First-principles data

With PBEsol, we obtain for YInSn$_2$ in No. 123 a formation energy of -0.5 eV per atom.

With Eliashberg theory (on r2SCAN's linear response, with PBEsol's spin-orbit correction), we obtain for Ge$_3$Te$_4$ in No. 166 (spin-orbit: if heavy) a coherence length without defects in r2SCAN, with any correction for spin-orbit coupling of 60 nm, a spread of the superconducting gap over the Fermi surface in r2SCAN, with any correction for spin-orbit coupling of 26 % and a product of λ and the phonons' mean square energy in r2SCAN, with any correction for spin-orbit coupling of 96 meV².

With HSE06 with spin-orbit coupling where it matters, at 300 K, we obtain for HgZnBe2Te4 in P-4m2 a density-of-states mass of the holes in HSE06 of 0.28 mₑ and a density-of-states mass of the electrons in HSE06 of 0.32 mₑ.

With r2SCAN with the gap of HSE06, with independent particles, we obtain for Ca$_3$Ag$_4$I$_{10}$ in No. 12 a film's extinction coefficient k at 193 nm of 1.14 and a film's refractive index n at 193 nm of 2.21.

With r2SCAN, we obtain for KFeS$_2$ in No. 12 a net magnetic moment of 0.0 μB per atom.

Calculations on MgAg$_4$ in No. 87 with linear response in r2SCAN yield an electron-phonon coupling λ in r2SCAN of 0.19.

Calculations on the (110) surface of In2GeS in I-42d with r2SCAN yield a surface energy of 0.5 J/m².

With r2SCAN, we obtain for BeB$_4$S$_7$ in No. 9 a net magnetic moment of 0.0 μB per atom.

Calculations on Au$_3$ScO$_6$ in No. 12 (temperature: 300) with r2SCAN yield a lattice thermal conductivity along c at 300 K by the Boltzmann equation in r2SCAN of 5.80 W/(m K).

Calculations on Se$_2$S in No. 14 with r2SCAN yield a density of 3.46 g/cm³, an energy above competing phases of 41 meV/atom and a cohesive energy of 2.63 eV/atom.

With HSE06, we obtain for CuBeGaSe$_3$ in No. 8 a formation energy of -0.7 eV per atom.

With PBEsol, we obtain for a (110)-oriented PaAu$_2$Sn surface in No. 225 a work function of 4.3 eV.

Calculations on Sc$_2$ReTc$_3$ in No. 194 with r2SCAN yield a formation energy of -0.3 eV per atom.

With r2SCAN+rVV10, we obtain for Cs$_2$ZnSnTe$_4$ in No. 15 a density of 4.89 g/cm³, an energy above competing phases of -8 meV/atom and a cohesive energy of 2.89 eV/atom.

With PBEsol, we obtain for Ti3Bi in R-3c a formation energy of -0.2 eV per atom.

With HSE06, we obtain for IrPSe in No. 198 a calculated band gap of 2.2 eV.